Calculations on Cu₂Pt₂RhCo (No. 25) with PBE yield a density of states within about 0.2 eV of the Fermi energy of 1.154 states/eV per atom, a spin polarisation in the vicinity of the Fermi level of -35.64 % and a max. atomic spin moment m_s of 1.901 μ_B.